Calculated properties

According to DFT-PBEsol, RbAlO₂ (space group No. 227) (biaxial ε_∥ = +0.8%, (001) plane) has an E_strain of 0.489 meV/atom and an average of the two in-plane principal stresses (tension taken as positive) of 0.660 GPa.

At the DFT-r2SCAN level, HfZrTi₂O₈ (space group No. 35) (uniaxial strain ∥ [100]: -0.5%) (remark: without LO-TO splitting) shows a top zone-centre optical mode of 808 1/cm.